First-principles data

crystal; symmetry; case; method; result
AgBiOTe; P4/nmm; -; GGA-PBEsol; volume per atom 20.5 Å^3/atom
PdNi3Si4; Pm, no. 6; -; r²SCAN; formation energy from the elements -0.46 eV per atom
Cu4OS; P-43m, no. 215; -1% uniaxial strain parallel to [111]; HSE06; theoretical E_gap 2.40 eV
quartz (SiO2); P3221, no. 154; ε_biax = -1% in the (0001) plane; GGA-PBE; "total energy per atom referenced to zero strain 0.991 meV per atom; average in-plane stress (σxx + σyy)/2 (tensile > 0) -0.797 GPa"